Relaxed structures from a DFT study of interstitial H near the interface of HfO2/SiO2 on Si(001)

They can include metastable forms and reference structures, such as a clean host or a free molecule. Learned potentials proposed many of the starting structures, and made any amorphous part.

A periodic cell (H5Hf33O130Si122, charge +1), relaxed in r2SCAN:
290
Lattice="10.8885 0 0 0 10.8885 0 1.0762 -0.3654 37.9438" pbc="T T T"
O 2.839 2.729 0.105
O 8.311 8.103 0.173
Si 4.02 3.852 0.27
Si 9.443 9.269 0.293
Si 1.583 1.731 0.414
Si 1.989 7.056 0.39
Si 4.089 9.388 0.411
Si 7.184 6.973 0.495
Si 7.492 1.797 0.567
Si 9.165 3.575 0.598
Si 2.816 0.053 1.609
Si 5.658 2.784 1.646
Si 0.229 8.151 1.557
Si 8.463 0.024 1.722
Si 3.02 5.461 1.712
Si 5.619 8.2 1.738
Si 0.091 2.767 1.844
Si 8.295 5.385 1.788
Si 4.258 1.381 2.973
Si 9.768 6.793 2.999
Si 1.522 9.538 3.002
Si 1.549 4.159 3.064
Si 4.333 6.804 3.123
Si 7.017 9.574 3.05
Si 9.774 1.3 3.191
Si 6.913 4.106 3.153
Si 5.615 0.032 4.384
Si 2.917 2.742 4.373
Si 8.338 2.711 4.436
Si 0.204 5.491 4.438
Si 2.904 8.191 4.383
Si 8.391 8.169 4.37
Si 5.636 5.471 4.531
Si 0.246 10.843 4.493
Si 1.597 1.378 5.788
Si 6.971 1.368 5.779
Si 4.24 4.085 5.798
Si 9.723 4.095 5.773
Si 1.558 6.849 5.78
Si 7.047 6.84 5.805
Si 4.274 9.546 5.763
Si 9.724 9.502 5.793
Si 8.352 0.002 7.112
Si 0.204 2.734 7.132
Si 5.627 2.736 7.136
Si 2.901 5.477 7.133
Si 5.652 8.196 7.138
Si 2.942 0.023 7.159
Si 8.384 5.455 7.162
Si 11.085 8.164 7.161
Si 4.307 1.384 8.523
Si 9.707 1.366 8.476
Si 1.553 4.121 8.491
Si 6.99 4.088 8.497
Si 4.285 6.814 8.492
Si 9.736 6.814 8.537
Si 1.56 9.534 8.499
Si 7.019 9.553 8.504
Si 11.048 -0.015 9.83
Si 2.948 2.79 9.836
Si 5.686 0.031 9.87
Si 8.339 2.713 9.851
Si 5.641 5.453 9.862
Si 11.091 5.451 9.885
Si 2.942 8.186 9.857
Si 8.36 8.185 9.878
Si 1.556 1.386 11.073
Si 9.676 4.092 11.195
Si 1.577 6.829 11.221
Si 6.982 6.824 11.224
Si 4.346 9.542 11.199
Si 7.021 1.365 11.289
Si 4.31 4.111 11.274
Si 9.698 9.544 11.271
Si 2.961 0.093 12.405
Si 11.054 2.663 12.431
Si 2.959 5.521 12.606
Si 8.336 5.472 12.576
Si 5.674 8.19 12.635
Si 11.104 8.184 12.584
Si 8.323 -0.03 12.702
Si 5.672 2.735 12.66
Si 1.522 4.047 13.71
Si 1.664 9.617 13.754
Si 4.275 1.317 13.936
Si 9.783 1.334 13.931
Si 9.729 6.825 13.94
Si 7.01 4.13 14.028
Si 4.248 6.923 14.05
Si 6.994 9.492 14.162
Si 2.619 2.525 15.064
Si 10.936 5.192 15.076
Si 0.557 0.198 15.172
Si 8.729 2.984 15.184
Si 3.273 8.775 15.225
Si 5.849 5.774 15.31
Si 5.085 10.406 15.251
Si 8.233 7.857 15.465
O 1.566 1.403 15.631
O 9.843 4.095 15.696
O 7.055 6.773 15.779
H 0.842 5.817 16.158
O 3.059 3.357 16.396
O 8.169 2.209 16.515
O 11.192 10.257 16.574
H 5.357 -0.049 16.653
O 5.115 5.412 16.725
O 2.478 8.645 16.694
O 8.898 8.111 16.963
Si 1.276 9.363 17.534
Si 2.595 3.4 17.94
O 6.473 3.56 17.933
Si 7.86 2.73 18.009
O 10.024 5.924 17.99
O 1.068 3.984 18.079
Si 5.308 4.662 18.127
Si 9.779 7.515 18.192
O 11.213 8.26 18.245
O 2.696 1.909 18.542
O 9.223 3.48 18.52
O 3.821 4.226 18.645
Si 10.501 4.505 18.631
O 1.964 10.263 18.697
O 7.464 1.503 18.962
O 5.935 5.596 19.303
Si 2.077 0.777 19.489
O 9.001 7.736 19.641
O 0.58 1.314 19.863
O 6.691 10.073 19.981
Si 7.552 0.552 20.242
O 10.73 4.766 20.209
O 9.147 0.264 20.441
O 2.94 0.607 20.849
Si 6.386 5.196 20.804
Si 10.414 1.05 21.027
O 7.836 4.554 21.094
Si 9.198 7.995 21.227
Hf 6.011 8.798 21.291
O 5.296 4.155 21.445
O 6.375 6.661 21.529
O 7.092 1.219 21.636
O 10.356 8.97 21.599
O 3.266 5.769 21.669
Hf 9.729 4.484 21.805
O 10.046 2.429 21.89
O 4.163 8.243 21.922
O 9.336 6.594 22.104
O 1.56 7.71 22.145
O 7.853 8.567 22.063
O 2.844 3.163 22.166
Si 3.898 4.373 22.188
O 11.093 0.303 22.303
Si 3.02 7.192 22.375
O 5.413 10.273 22.566
Hf 3.142 1.043 22.75
O 11.297 4.84 23.143
Hf 0.703 9.25 23.105
Hf 7.582 6.633 23.334
O 2.598 9.973 23.285
Hf 6.585 0.855 23.509
O 4.899 1.953 23.56
O 1.603 1.826 23.737
O 6.476 5.002 23.849
Hf 10.443 1.562 23.91
O 3.854 4.599 23.852
O 8.416 1.988 23.999
O 8.866 4.867 23.965
O 3.342 7.206 24.056
O 5.882 7.604 24.067
Hf 4.452 9.195 24.112
Hf 1.852 3.841 24.155
Hf 10.433 6.043 24.721
O 11.459 7.842 24.652
O 10.621 10.617 24.694
O 8.715 7.439 24.816
O 6.249 10.143 24.877
Hf 7.517 3.601 25.013
Hf 5.044 5.923 24.993
O 3.737 0.332 25.066
O 10.999 3.087 25.236
O 6.58 1.673 25.53
O 1.37 5.489 25.473
Hf 4.541 2.202 25.684
O 2.719 3.025 25.887
O 5.594 4.009 25.972
Hf 2.159 7.328 25.988
O 3.709 8.784 26.029
O 6.689 6.29 26.362
O 3.751 6.011 26.508
O 9.795 6.021 26.63
O 8.643 9.713 26.565
Hf 6.863 -0.258 26.726
Hf 10.543 10.467 26.737
O 1.466 0.789 26.829
Hf 8.298 7.553 26.809
O 7.998 3.759 26.911
O 1.257 9.125 26.867
Hf 3.043 10.495 26.899
O 9.913 1.469 26.991
Hf 0.941 2.728 27.117
O 4.671 0.933 27.354
O 6.463 8.849 27.56
Hf 6.495 4.892 27.9
O 1.993 6.954 28.054
O 7.252 1.124 28.175
O 10.378 3.892 28.176
O 9.964 7.847 28.22
O 2.227 3.801 28.302
Hf 8.855 2.465 28.365
O 4.868 3.725 28.531
Hf 3.402 5.477 28.471
O 8.007 6.127 28.571
Hf 9.919 5.782 28.745
O 10.633 10.335 28.824
O 5.211 6.41 28.867
Hf 0.858 8.537 28.932
O 2.755 9.761 28.881
Hf 5.574 1.867 29.203
O 0.892 1.875 29.345
O 7.295 3.452 29.396
Hf 5.736 8.354 29.388
O 5.396 10.536 29.68
O 3.689 1.539 29.888
O 11.328 6.746 30.109
Hf 2.303 2.993 30.175
H 1.276 6.198 30.19
O 9.262 1.855 30.259
O 2.652 5.253 30.338
O 7.369 8.225 30.333
Hf 3.598 10.404 30.538
Hf 10.869 0.472 30.564
O 9.573 4.647 30.745
O 4.393 8.507 30.902
O 11.72 9.293 30.865
O 5.868 2.452 31.23
Hf 7.93 3.221 31.399
O 1.892 0.821 31.582
O 1.07 3.663 31.723
O 3.573 3.477 31.933
Si 7.729 8.383 31.901
Si 10.586 4.49 31.997
O 7.05 4.9 32.06
O 9.202 7.798 32.094
O 9.891 0.082 32.276
O 2.388 7.229 32.296
Hf 11.18 7.9 32.255
O 7.498 9.919 32.318
Si 4.82 2.612 32.473
Hf 2.546 5.192 32.501
O 7.82 1.687 32.621
O 11.238 5.823 32.628
O 6.526 7.566 32.719
O 3.175 9.845 32.711
O 4.173 1.155 32.822
Si 8.421 0.23 32.934
O 4.713 5.959 32.93
Si 2.681 0.478 32.989
Hf 4.058 7.977 32.98
O 9.732 3.599 33.079
Si 6.372 5.924 33.079
O 5.398 3.31 33.823
O 11.136 8.795 33.974
O 1.865 0.785 34.304
O 2.429 5.212 34.439
O 7.172 5.827 34.492
O 8.259 0.062 34.552
Si 9.952 3.441 34.751
O 3.413 7.622 34.821
O 11.481 2.891 35.07
O 9.229 7.472 35.225
O 3.453 2.529 35.293
O 8.749 2.515 35.253
O 9.615 4.923 35.286
Si 1.921 1.954 35.449
Si 5.082 2.785 35.362
Si 10.711 8.162 35.405
O 6.169 1.555 35.481
Si 8.456 6.063 35.481
Si 2.425 6.471 35.463
Si 7.783 1.237 35.563
O 11.8 7.004 35.685
O 5.415 3.794 36.595
O 10.782 9.236 36.633
O 1.842 1.258 36.902
O 2.825 5.902 36.92
O 7.828 6.008 36.97
O 8.118 0.784 37.061
H 5.81 9.589 37.137
H 10.718 3.627 37.206
O 4.081 7.888 37.872

A periodic cell (H5Hf33O130Si122, charge -1), relaxed in r2SCAN:
290
Lattice="10.8885 0 0 0 10.8885 0 1.0762 -0.3654 37.9438" pbc="T T T"
O 2.87 2.757 0.141
O 8.324 8.148 0.182
Si 9.466 9.307 0.216
Si 4.047 3.885 0.262
Si 1.589 1.778 0.378
Si 7.229 6.978 0.445
Si 2.006 7.072 0.356
Si 4.11 9.413 0.39
Si 7.546 1.862 0.528
Si 9.213 3.634 0.57
Si 0.246 8.184 1.511
Si 2.829 0.084 1.577
Si 5.692 2.812 1.623
Si 8.492 0.059 1.673
Si 3.04 5.49 1.7
Si 5.65 8.208 1.695
Si 0.112 2.801 1.833
Si 8.327 5.417 1.782
Si 4.283 1.404 2.942
Si 9.799 6.829 2.977
Si 1.539 9.56 2.97
Si 7.045 9.597 3.004
Si 6.94 4.13 3.136
Si 1.575 4.185 3.053
Si 4.358 6.832 3.101
Si 9.791 1.323 3.164
Si 8.412 8.197 4.344
Si 5.637 0.046 4.351
Si 8.358 2.729 4.419
Si 2.942 2.76 4.354
Si 0.225 5.517 4.42
Si 2.922 8.215 4.359
Si 0.264 -0.025 4.467
Si 5.656 5.492 4.512
Si 4.294 9.565 5.741
Si 1.616 1.394 5.768
Si 6.988 1.381 5.759
Si 4.262 4.103 5.783
Si 9.743 4.114 5.756
Si 1.58 6.869 5.764
Si 7.068 6.861 5.784
Si 9.743 9.523 5.775
Si 2.958 0.036 7.143
Si 8.367 0.016 7.098
Si 0.221 2.747 7.115
Si 5.644 2.747 7.122
Si 2.918 5.491 7.12
Si 8.399 5.47 7.146
Si 0.212 8.18 7.146
Si 5.668 8.21 7.121
Si 4.321 1.396 8.511
Si 9.723 1.379 8.464
Si 1.568 4.132 8.48
Si 7.006 4.099 8.486
Si 4.301 6.826 8.482
Si 9.751 6.825 8.524
Si 1.577 9.546 8.488
Si 7.033 9.563 8.492
Si 11.061 -0.006 9.822
Si 8.352 2.721 9.845
Si 2.959 2.798 9.828
Si 5.696 0.037 9.861
Si 5.653 5.459 9.855
Si 11.101 5.456 9.877
Si 2.954 8.193 9.85
Si 8.371 8.189 9.87
Si 1.567 1.393 11.07
Si 9.688 4.096 11.194
Si 1.589 6.83 11.215
Si 6.994 6.826 11.222
Si 4.358 9.546 11.198
Si 7.029 1.37 11.283
Si 4.32 4.117 11.27
Si 9.709 9.547 11.262
Si 2.968 0.096 12.403
Si 11.065 2.666 12.434
Si 2.965 5.523 12.609
Si 8.34 5.468 12.58
Si 5.681 8.187 12.637
Si 11.11 8.18 12.578
Si 8.329 -0.032 12.695
Si 5.677 2.737 12.659
Si 1.532 4.047 13.721
Si 1.67 9.613 13.747
Si 4.278 1.32 13.939
Si 9.787 1.33 13.926
Si 9.735 6.821 13.939
Si 7.012 4.125 14.037
Si 4.254 6.922 14.059
Si 7.004 9.487 14.163
Si 2.62 2.52 15.083
Si 10.937 5.186 15.085
Si 0.552 0.181 15.169
Si 8.726 2.965 15.196
Si 3.274 8.779 15.232
Si 5.093 10.406 15.248
Si 5.844 5.762 15.333
Si 8.242 7.847 15.473
O 1.563 1.387 15.611
O 9.841 4.085 15.676
O 7.054 6.769 15.764
H 0.836 5.812 16.17
O 3.041 3.326 16.426
O 8.178 2.175 16.514
H 5.369 -0.046 16.647
O 11.187 10.24 16.563
O 5.116 5.406 16.744
O 2.479 8.656 16.691
O 8.909 8.088 16.958
Si 1.27 9.361 17.549
O 6.458 3.518 17.874
Si 7.85 2.696 18.018
Si 2.575 3.375 17.982
O 10.025 5.904 18.001
O 1.053 3.976 18.089
Si 5.313 4.628 18.146
Si 9.777 7.493 18.212
O 11.216 8.237 18.225
O 9.209 3.465 18.496
O 2.655 1.891 18.588
O 3.819 4.201 18.647
Si 10.485 4.486 18.675
O 1.947 10.265 18.7
O 7.443 1.473 18.961
O 5.964 5.531 19.317
Si 2.055 0.755 19.56
O 8.988 7.733 19.631
O 11.445 1.268 19.934
O 6.674 10.042 19.979
O 10.706 4.725 20.241
Si 7.525 0.524 20.262
O 9.123 0.255 20.45
Si 6.399 5.153 20.842
O 2.93 0.562 20.891
Si 10.374 1.024 21.102
O 7.836 4.481 21.1
Si 9.19 7.971 21.235
Hf 6.004 8.771 21.321
O 5.283 4.126 21.456
O 6.403 6.633 21.523
O 7.055 1.201 21.639
O 10.38 8.918 21.568
O 3.255 5.719 21.673
O 10.031 2.409 21.938
Hf 9.722 4.446 21.879
O 4.151 8.189 21.872
O 9.297 6.557 22.072
O 1.552 7.661 22.148
O 7.863 8.565 22.07
O 2.842 3.117 22.186
Si 3.889 4.332 22.221
O 10.997 0.245 22.378
Si 3.013 7.149 22.375
O 5.397 10.246 22.558
Hf 3.127 1.015 22.822
Hf 0.683 9.191 23.137
O 11.293 4.82 23.174
O 2.569 9.919 23.273
Hf 7.593 6.623 23.37
Hf 6.567 0.829 23.535
O 4.899 1.941 23.567
O 1.556 1.792 23.739
O 6.477 4.992 23.825
O 3.839 4.569 23.874
Hf 10.419 1.482 24.042
O 8.398 1.946 24.011
O 8.869 4.845 23.988
O 3.352 7.175 24.045
O 5.889 7.597 24.047
Hf 4.424 9.164 24.111
Hf 1.827 3.807 24.197
O 11.469 7.77 24.66
Hf 10.435 5.99 24.824
O 8.756 7.407 24.826
O 10.658 10.522 24.752
O 6.136 10.146 24.88
O 3.667 0.346 25.015
Hf 7.488 3.579 25.032
Hf 5.049 5.903 25.009
O 10.984 3.061 25.281
O 6.563 1.654 25.539
O 1.406 5.449 25.496
Hf 4.526 2.201 25.706
O 2.699 2.978 25.907
O 5.572 3.99 25.927
Hf 2.168 7.303 26.025
O 3.737 8.765 26.011
O 6.712 6.242 26.334
O 8.49 9.835 26.36
O 3.774 6.035 26.533
Hf 6.746 -0.259 26.749
O 9.884 6.036 26.733
Hf 8.314 7.614 26.819
O 1.336 9.117 26.821
Hf 10.436 10.292 26.803
O 1.405 0.74 26.854
O 7.981 3.738 26.914
Hf 2.989 10.478 26.861
O 9.857 1.369 26.998
Hf 0.934 2.666 27.192
O 4.65 0.91 27.333
O 6.52 8.793 27.582
O 9.997 8.334 27.735
Hf 6.546 4.941 27.943
O 1.913 6.89 28.09
O 7.21 1.087 28.203
O 10.344 3.791 28.154
O 2.24 3.799 28.312
Hf 8.833 2.404 28.362
O 4.899 3.709 28.481
Hf 3.389 5.463 28.512
O 8.091 6.193 28.555
Hf 10.019 5.68 28.846
O 2.79 9.714 28.818
O 5.24 6.404 28.866
Hf 0.854 8.577 28.926
O 10.678 10.402 28.912
Hf 5.566 1.888 29.212
O 0.944 1.89 29.37
O 7.278 3.426 29.398
Hf 5.755 8.352 29.413
O 5.361 10.481 29.658
O 3.705 1.52 29.913
O 10.834 7.16 30.018
H 11.411 4.838 30.135
Hf 2.351 3.014 30.23
O 9.293 1.861 30.268
O 2.919 5.14 30.406
O 7.379 8.225 30.38
Hf 3.539 10.352 30.514
Hf 10.928 0.52 30.609
O 9.321 4.661 30.681
O 4.367 8.47 30.896
O 1.056 9.373 30.867
O 5.868 2.449 31.246
Hf 7.926 3.24 31.417
O 1.976 0.845 31.63
Si 10.688 4.497 31.598
O 1.138 3.534 31.842
Si 7.706 8.389 31.953
O 3.569 3.422 32.054
O 6.986 4.89 32.085
Hf 11.161 7.876 32.079
O 9.161 7.834 32.244
O 9.885 0.027 32.269
O 2.383 7.221 32.282
O 11.265 5.81 32.391
O 7.445 9.929 32.355
Si 4.859 2.606 32.516
Hf 2.506 5.174 32.483
O 7.832 1.678 32.64
O 6.476 7.57 32.74
O 3.249 9.852 32.738
Si 8.421 0.217 32.924
O 9.776 3.644 32.869
Si 2.775 0.484 33.018
O 4.271 1.151 32.951
O 4.689 5.946 33.004
Hf 4.041 7.958 32.962
Si 6.339 5.925 33.099
O 5.468 3.337 33.848
O 11.206 8.701 33.901
O 1.94 0.78 34.336
O 2.36 5.233 34.444
Si 9.999 3.486 34.516
O 7.172 5.849 34.506
O 8.294 0.069 34.558
O 3.39 7.646 34.839
O 11.505 2.917 34.977
O 8.81 2.569 35.121
O 9.668 4.949 35.132
O 9.242 7.498 35.239
O 3.491 2.578 35.326
Si 10.741 8.166 35.335
Si 1.944 2.011 35.398
Si 5.124 2.818 35.361
Si 8.509 6.062 35.411
Si 2.409 6.491 35.448
Si 7.853 1.307 35.496
O 6.228 1.607 35.522
O 11.801 7.029 35.787
O 5.442 3.832 36.61
O 10.78 9.274 36.57
O 1.835 1.359 36.89
O 2.855 5.905 36.91
O 7.942 5.952 36.943
O 8.225 0.892 37.01
H 5.834 9.62 37.123
H 10.757 3.692 37.177
O 4.103 7.91 37.873

A periodic cell (H5Hf33O130Si122, charge -1), relaxed in r2SCAN:
290
Lattice="10.8885 0 0 0 10.8885 0 1.0762 -0.3654 37.9438" pbc="T T T"
O 2.874 2.722 0.179
O 8.33 8.105 0.219
Si 4.059 3.842 0.293
Si 9.482 9.253 0.25
Si 1.611 1.723 0.428
Si 2.017 7.027 0.374
Si 4.116 9.372 0.42
Si 7.535 1.777 0.54
Si 7.216 6.957 0.498
Si 9.201 3.566 0.602
Si 0.257 8.132 1.54
Si 2.841 0.037 1.619
Si 5.701 2.758 1.644
Si 8.504 0.007 1.706
Si 3.047 5.45 1.725
Si 5.648 8.182 1.747
Si 8.323 5.368 1.799
Si 0.115 2.752 1.861
Si 4.29 1.365 2.975
Si 9.798 6.782 2.998
Si 1.54 9.516 3.001
Si 7.05 9.565 3.043
Si 1.576 4.148 3.074
Si 4.354 6.794 3.133
Si 9.793 1.282 3.196
Si 6.941 4.085 3.158
Si 5.643 0.014 4.386
Si 2.942 2.725 4.377
Si 8.36 2.692 4.446
Si 0.226 5.479 4.444
Si 2.922 8.177 4.392
Si 8.415 8.155 4.369
Si 5.656 5.451 4.533
Si 0.266 10.823 4.495
Si 1.616 1.361 5.79
Si 6.989 1.352 5.79
Si 4.26 4.071 5.806
Si 9.743 4.08 5.78
Si 1.576 6.835 5.79
Si 7.067 6.824 5.805
Si 4.295 9.532 5.768
Si 9.742 9.486 5.8
Si 8.368 -0.016 7.122
Si 0.222 2.716 7.138
Si 5.642 2.72 7.145
Si 2.917 5.46 7.142
Si 5.669 8.178 7.143
Si 2.958 0.008 7.165
Si 8.4 5.439 7.168
Si 0.211 8.148 7.171
Si 4.317 1.372 8.533
Si 9.722 1.35 8.485
Si 1.566 4.104 8.502
Si 7.004 4.074 8.506
Si 4.299 6.799 8.501
Si 9.747 6.797 8.547
Si 1.574 9.52 8.507
Si 7.031 9.536 8.514
Si 11.06 -0.031 9.842
Si 5.695 0.017 9.878
Si 8.351 2.697 9.862
Si 2.956 2.774 9.852
Si 5.651 5.436 9.873
Si 11.099 5.431 9.896
Si 2.952 8.171 9.866
Si 8.37 8.166 9.891
Si 1.56 1.371 11.092
Si 9.683 4.073 11.211
Si 1.584 6.812 11.229
Si 6.988 6.807 11.238
Si 4.35 9.532 11.208
Si 7.027 1.351 11.299
Si 4.317 4.098 11.287
Si 9.708 9.527 11.282
Si 2.962 0.075 12.425
Si 11.057 2.645 12.455
Si 8.335 5.449 12.594
Si 2.963 5.509 12.62
Si 5.675 8.18 12.64
Si 11.109 8.161 12.597
Si 8.328 -0.048 12.711
Si 5.677 2.721 12.674
Si 1.527 4.034 13.728
Si 1.661 9.597 13.773
Si 4.277 1.306 13.951
Si 9.776 1.315 13.952
Si 9.728 6.804 13.951
Si 7.005 4.115 14.053
Si 4.245 6.927 14.057
Si 6.996 9.473 14.169
Si 2.619 2.511 15.088
Si 10.935 5.172 15.094
Si 0.547 0.172 15.193
Si 8.715 2.955 15.219
Si 5.832 5.769 15.321
Si 3.272 8.777 15.258
Si 5.095 10.397 15.262
Si 8.233 7.839 15.477
O 1.561 1.381 15.612
O 9.841 4.069 15.688
O 7.051 6.757 15.782
H 0.847 5.801 16.166
O 3.036 3.314 16.431
O 8.157 2.181 16.543
O 11.199 10.253 16.599
H 5.379 -0.056 16.66
O 5.045 5.433 16.704
O 2.493 8.673 16.725
O 8.91 8.117 16.948
Si 1.283 9.376 17.588
O 6.45 3.609 17.831
Si 7.814 2.752 18.027
Si 2.557 3.379 17.982
O 10.013 5.925 17.953
O 1.033 3.98 18.072
Si 5.269 4.679 18.113
Si 9.775 7.512 18.202
O 11.219 8.244 18.239
O 9.188 3.498 18.501
O 2.643 1.904 18.607
O 3.793 4.224 18.637
Si 10.471 4.517 18.648
O 1.953 10.275 18.748
O 7.348 1.583 19.008
O 5.897 5.621 19.262
Si 2.05 0.778 19.599
O 8.981 7.743 19.616
O 11.429 1.284 19.937
O 6.595 10.129 19.974
O 10.692 4.795 20.205
Si 7.478 0.588 20.272
O 9.082 0.297 20.364
Si 6.33 5.262 20.787
O 2.914 0.623 20.941
O 7.774 4.603 21.034
Si 10.312 1.063 21.062
Si 9.179 8.03 21.213
Hf 5.945 8.885 21.343
O 5.235 4.229 21.422
O 6.33 6.741 21.465
O 10.357 8.998 21.524
O 3.202 5.81 21.642
O 7.075 1.219 21.686
Hf 9.655 4.477 21.805
O 4.089 8.29 21.805
O 9.939 2.454 21.866
O 7.835 8.622 22.02
O 9.308 6.627 22.083
O 1.506 7.758 22.133
O 2.834 3.197 22.201
Si 3.856 4.437 22.212
Si 2.973 7.247 22.336
O 10.894 0.31 22.372
O 5.303 10.367 22.59
Hf 3.187 1.111 22.87
O 11.222 4.765 23.101
Hf 11.542 9.306 23.104
Hf 7.523 6.703 23.297
O 2.545 10.014 23.331
Hf 6.509 0.915 23.582
O 4.914 2.074 23.581
O 1.539 1.826 23.709
O 6.398 5.114 23.795
O 3.785 4.709 23.852
O 8.788 4.887 23.884
Hf 10.392 1.566 24.015
O 8.36 2.03 24.031
O 3.297 7.284 24.011
O 5.82 7.691 23.997
Hf 4.387 9.266 24.146
Hf 1.824 3.838 24.163
Hf 10.368 6.069 24.618
O 11.371 7.893 24.609
O 8.656 7.488 24.747
O 10.634 10.631 24.775
O 6.202 10.174 24.887
Hf 7.434 3.666 24.963
Hf 4.974 6.021 24.999
O 3.738 0.437 25.09
O 10.998 3.084 25.291
O 1.338 5.535 25.299
O 6.522 1.724 25.594
O 2.707 3.051 25.9
O 5.549 4.139 25.87
Hf 2.037 7.342 25.921
O 3.673 8.782 26.007
Hf 4.584 2.309 26.065
O 6.629 6.319 26.33
O 9.75 6.018 26.487
O 8.564 9.771 26.499
O 3.661 6.152 26.566
Hf 8.272 7.599 26.769
Hf 10.478 10.378 26.83
Hf 6.757 10.622 26.773
O 1.45 0.782 26.854
O 7.964 3.757 26.852
O 1.293 9.101 26.889
Hf 3.01 10.481 26.883
O 9.934 1.431 27.06
Hf 0.976 2.725 27.178
O 4.769 0.658 27.412
O 6.465 8.796 27.603
Hf 6.467 4.885 27.841
O 1.346 6.611 27.8
O 5.075 3.178 28.043
O 9.938 8.017 27.964
O 7.353 1.056 28.2
O 10.401 3.926 28.153
Hf 8.873 2.522 28.338
O 2.29 3.872 28.339
O 8.069 6.107 28.454
Hf 3.111 5.78 28.553
Hf 10.069 5.913 28.589
O 5.171 6.269 28.846
O 2.767 9.861 28.865
O 10.684 10.313 28.899
Hf 0.932 8.483 28.969
Hf 5.693 1.696 29.268
O 0.983 1.898 29.342
H 2.814 7.536 29.341
O 7.272 3.45 29.402
Hf 5.703 8.238 29.4
O 5.437 10.454 29.74
O 3.773 1.509 29.936
O 11.039 6.97 30.111
O 9.312 1.885 30.229
Hf 2.422 2.997 30.194
O 2.97 5.085 30.419
O 7.32 8.104 30.378
Hf 10.941 0.512 30.561
Hf 3.591 10.368 30.551
O 9.553 4.628 30.759
O 1.013 9.357 30.893
O 4.448 8.502 30.974
O 5.87 2.502 31.263
Hf 7.954 3.271 31.36
O 1.974 0.858 31.63
O 1.091 3.687 31.648
Si 7.713 8.394 31.92
Si 10.606 4.492 31.956
O 3.519 3.371 32.12
O 7.093 4.935 32.093
Hf 11.181 7.871 32.102
O 9.187 7.868 32.182
O 9.919 0.085 32.252
O 2.414 7.208 32.291
O 7.49 9.96 32.25
Si 4.854 2.591 32.533
Hf 2.532 5.181 32.469
O 7.864 1.72 32.599
O 11.261 5.814 32.61
O 6.539 7.599 32.81
O 3.208 9.836 32.766
Si 8.439 0.247 32.875
O 4.282 1.112 32.932
Si 2.762 0.479 33.021
O 4.748 5.951 32.975
Hf 4.064 7.96 32.986
O 9.823 3.59 33.098
Si 6.396 5.943 33.109
O 5.47 3.307 33.871
O 11.204 8.695 33.929
O 1.932 0.794 34.338
O 2.449 5.183 34.443
O 8.272 0.061 34.507
O 7.197 5.81 34.532
Si 10.014 3.438 34.741
O 3.427 7.61 34.864
O 11.536 2.895 35.123
O 8.826 2.493 35.27
O 9.65 4.899 35.324
O 9.264 7.451 35.263
O 3.515 2.528 35.375
Si 5.141 2.786 35.387
Si 10.766 8.118 35.353
Si 7.843 1.225 35.537
O 6.23 1.562 35.545
Si 1.978 1.961 35.464
Si 8.495 6.043 35.484
Si 2.45 6.44 35.451
O 11.83 6.967 35.758
O 5.463 3.789 36.642
O 10.811 9.206 36.604
O 1.879 1.259 36.93
O 2.869 5.863 36.925
O 8.193 0.749 37.042
O 7.868 5.983 36.991
H 10.784 3.642 37.233
H 5.841 9.581 37.156
O 4.112 7.869 37.899
